InPSe3S (P1) was studied in r2SCAN+rVV10 and r2SCAN, where its average LO phonon energy equals 22 meV.
TaV2O6 (Amm2) was studied in r2SCAN+U, where its wavenumber shift per unit pressure of the highest-lying mode equals 2.6 cm-1/GPa, its Grüneisen parameter of the highest-frequency mode equals 0.67, its min. Grüneisen γ (modes ≥ 50 cm-1) equals -4.0 and its bulk modulus equals 212 GPa.